Q: What does r2SCAN+rVV10 give for the band of the antisymmetric N-H stretch of weakly hydrogen-bonded NH2 bonded to two Hf (2 modes per cell) at the reacting site after the step N-H* + HfCl4 → N-HfCl3* + HCl on aminated monoclinic HfO2(001), with 3.8 bridging NH2 and 3.8 bridging OH per nm² (1.1 nm² cell) (remark: such values missed their lab check in r2SCAN+rVV10; the product may have lower forms; rough for a hydrogen-bonded group)?
A: The Morse-corrected vibrational frequency is 3367 cm-1.

Q: What does r2SCAN+rVV10 give for the band of the N-H stretch of weakly hydrogen-bonded NH bonded to Hf and Si (one mode per cell) at the reacting site after the step N-Hf(NH2)(NEtMe)2* + NH3 → N-Hf(NH2)2(NEtMe)* + HNEtMe (earlier: Hf(NEtMe)4 binds at N-H and loses NEtMe as HNEtMe, then NH3 replaces the grafted group's NEtMe with NH2, releasing HNEtMe) on β-Si<sub>3</sub>N<sub>4</sub>(0001) with NH<sub>2</sub> and NH coverages of 6.0 and 6.0 nm⁻² (1.5 nm² cell) (remark: such values missed their lab check in r2SCAN+rVV10; the product may have lower forms; rough for a hydrogen-bonded group)?
A: The Morse-corrected vibrational frequency is 3363 cm-1.

Q: What does r2SCAN+rVV10 give for the band of the O-H stretch of weakly hydrogen-bonded OH bonded to Ge (one mode per cell) at the reacting site after the step O-H* + HfCl4 → O-HfCl3* + HCl on germanium (100)-(2×1) surface with one OH group and one hydrogen atom per dimer and the groups lined up on one side of the row (1.3 nm² cell) (remark: the product may have lower forms; rough for a hydrogen-bonded group)?
A: The Morse-corrected vibrational frequency is 3510 cm-1.

Q: What does r2SCAN+rVV10 give for the band of the antisymmetric N-H stretch of weakly hydrogen-bonded NH2 bonded to Ga (4 modes per cell) at the reacting site before the step N-H* + HfCl4 → N-HfCl3* + HCl on GaN(10-10), with one NH2 on each top Ga and one H on each top N (1.0 nm² cell) (remark: rough for a hydrogen-bonded group)?
A: The Morse-corrected vibrational frequency is 3351 cm-1.

Task: estimate the r2SCAN+rVV10 result for the band of the O-H stretch of hydrogen-bonded OH bonded to Si (one mode per cell) at the reacting site before the step O-MoOCl3* + H2O → O-MoOCl2(OH)* + HCl (earlier: MoOCl4 binds at O-H and loses Cl as HCl) on α-cristobalite SiO2(101) with 4.9 single silanols per nm² (1.6 nm² cell) (remark: such values missed their lab check in r2SCAN+rVV10; rough for a hydrogen-bonded group).
Answer: Morse-corrected vibrational frequency 3460 cm-1

Q: What does r2SCAN+rVV10 give for the band of the O-H stretch of hydrogen-bonded OH bonded to Ga and In (one mode per cell) at the reacting site before the step O-MoO2Cl* + H2O → O-MoO2(OH)* + HCl (earlier: MoO2Cl2 binds at O-H and loses Cl as HCl) on amorphous InGaZnO<sub>4</sub> slab bearing 6.9 OH per square nanometer of surface (1.2 nm² cell) (remark: such values missed their lab check in r2SCAN+rVV10; one small patch, and a learned potential made the glass; rough for a hydrogen-bonded group)?
A: The Morse-corrected vibrational frequency is 3115 cm-1.

Task: estimate the r2SCAN+rVV10 result for the band of the O-H stretch of hydrogen-bonded OH bonded to three Al (the highest in wavenumber of 3 such; one mode per cell) at the reacting site after the step O-H* + SiMe3(NMe2) → O-SiMe3* + HNMe2 on hydroxylated α-Al<sub>2</sub>O<sub>3</sub>(1-102) slab bearing 4.1 terminal and 4.1 bridged OH per square nanometer of surface (1.2 nm² cell) (remark: such values missed their lab check in r2SCAN+rVV10; the product may have lower forms; rough for a hydrogen-bonded group).
Answer: Morse-corrected vibrational frequency 2686 cm-1